alpha-Ga2O3 (space group R-3c), Ag on Ga's site
functional: DD-RSH-CAM
emission width at 300 K (hole capture at charge -1): 0.64 eV

hexagonal BN, Ta interstitial
functional: HSE06
remark: a lower state may be missing; this method missed its lab check on levels
emission width at 300 K (hole capture at charge 0): 0.56 eV

triclinic HfZrO$_{4}$ (space group P$\bar{1}$), Ti interstitial, ordered alloy
functional: DD-RSH-CAM
remark: a lower state may be missing; this method missed its lab check on levels
emission width at 300 K (electron capture at charge +4): 0.79 eV

4H-SiC (space group P6$_{3}$mc), Gd on the Si site, 2a site, CN = 4 (C), d$_{avg}$ = 1.88 Å
functional: DD-RSH-CAM
remark: this method missed its lab check on levels
emission width at 300 K (electron capture at charge 0): 0.48 eV

ferroelectric LiTaO3 (space group R3c), Mo on Li's site
functional: HSE06
emission width at 300 K (electron capture at charge +4): 0.74 eV